Compound & System & Theory & Remark & Result \\
\hline
In-Ga-Zn oxide (amorphous, 1:3:2 metal atomic ratio) & Zn atom (neighbours O at 1.90, 1.94 and 2.06 Å; H at 1.62 Å; nearest metal Ga at 2.99 Å; 1.62 Å from the defect) at interstitial H (charge 0; as H on metal; nearest metals Zn at 1.6 Å, In at 2.2 Å, Ga at 2.5 Å, Ga at 3.1 Å and Ga at 3.2 Å) & HSE06 on r²SCAN geometries & a learned potential made the glass; the structure isn't a minimum in HSE06; this form is never the stable one in HSE06 & integrated s spin density within the atom's PAW sphere 0.007 electrons; α minus β p-electron population in the atom's PAW sphere 0.021 electrons; spin-up minus spin-down d occupation in the atom's PAW sphere 0.026 electrons \\
gaseous Si(SiH3)F3 & name: trifluoro(silyl)silane & ωB97M-V//ωB97X-D3(BJ) & - & IE_v 11.80 eV; adiabatic ionisation potential (AIP) 10.60 eV \\
HCHO(ads) on Ir(211) & - & detailed balance with unit sticking on optB88-vdW//rev-vdW-DF2 & the same calculation in rev-vdW-DF2 missed its lab check on binding energies & desorption rate constant at 200 °C, log10(k/s⁻¹) -0.9; desorption rate constant at 300 °C, log10(k/s⁻¹) 2.1; desorption rate constant at 400 °C, log10(k/s⁻¹) 4.3 \\
gas-phase dissociation RhCp(C2Me2)⁻ → Rh(C2Me2)⁻ + Cp & C2Me2: 2-butyne & ωB97M-V//ωB97X-D3(BJ) & not checked against measurements & ΔE of dissociation at 0 K 4.07 eV \\
Ir_6 cluster on the clean MgO(100) surface & lowest form found, unreacted with the surface & PBEsol & the same calculation in r2SCAN+rVV10 missed its lab check; a larger cell may hold a lower, longer shape; the program warned about an electronic state & single-atom removal energy, referenced to an isolated adatom on the surface 4.60 eV \\
Me2NNH2 adsorbed on bare Cu(111) & coverage 1.14 per nm², intact & r²SCAN+rVV10 & this method missed its lab check & adsorbate binding energy E$_b$ (more negative = stronger binding) -1.15 eV \\
the reaction CpH* → (Cp)* + H* on Sc/Si-terminated ScSi(010) (axes c < a < b) & - & r²SCAN+rVV10//rev-vdW-DF2 & not checked against measurements & reaction energy at infinite separation of the adsorbed species -1.05 eV \\
the gas-phase reaction MoF5(OiPr) → MoF5 + OiPr & - & a collision-limit estimate on PBE0-D3(BJ) & not checked against measurements & log10 of an upper bound on the high-pressure rate constant in s⁻¹ at 200 °C -9.2; log10 of an upper bound on the high-pressure rate constant in s⁻¹ at 300 °C -4.1; log10 of an upper bound on the high-pressure rate constant in s⁻¹ at 400 °C -0.5 \\
amorphous Si2N2O with 1.7 NH2, 3.4 OH and 3.4 NH per nm² & reaction O-H* + SiH3Cl → O-SiH3* + HCl, 1.18 nm² cell & HSE06-D3(BJ)//r²SCAN+rVV10 & r2SCAN+rVV10 missed its lab check on barriers; its edge-sharing tetrahedra may be unusually reactive; one patch of a glass that a learned potential made; the slab has a lower form & activation barrier relative to the adsorbed state 0.63 eV; E$_{TS}$ relative to the separated reactants 0.11 eV \\
RuHCl3* → RuCl3* + H* on the Al-terminated RuAl(100) surface & - & harmonic transition-state theory on rev-vdW-DF2 & this method missed its lab check on barriers & log10 k$_{fwd}$ (s⁻¹) at 200 °C 0.9; log10 k$_{fwd}$ (s⁻¹) at 300 °C 3.2; log10 k$_{fwd}$ (s⁻¹) at 400 °C 4.8 \\
hydrogenated amorphous silicon carbonitride (a-SiCN:H, 39 at.% H, Si$_{36}$N$_{22}$C$_{28}$H$_{54}$ cell) & reaction Si-CH3 + HCl → Si-Cl + CH4 of one molecule with one Si-CH3 bond, at one 1.86 Å bond picked as typical, with the attacked Si bonded to 2 N and 2 C, and the leaving C to 3 H and 1 Si at angles of 110°, 110° and 113° to the bond & r²SCAN+rVV10 & not checked against measurements; the glass is a bond-switching model & relative energy ΔE of the reactant complex (free gas + empty glass = 0) -0.23 eV \\
vacant O site near the interface of amorphous Al$_2$O$_3$ on bixbyite-phase In$_2$O$_3$(001) & 0.1 Å into the amorphous Al2O3 from interface 1, at a site bonded to 2 Al + 2 In, Fermi level at the VBM of bixbyite In2O3, against O2 molecules & HISS & one site in one model; a nearby site is lower; a lower state of another sort isn't counted; not converged with the cell's size; a lower structure may be missing; not checked against measurements & ΔH$_f$ (q = +2) -2.06 eV \\